Calculated properties

Ba1 Ga1 Pt1 Zn1 in No. 160
functional: GGA-PBEsol
ΔE_f: -0.6 eV atom⁻¹

ordered Hf0.5Zr0.5Se1.5Te1.5 in No. 6
functional: PBE+D3(BJ)
atomic volume: 26 Å^3/atom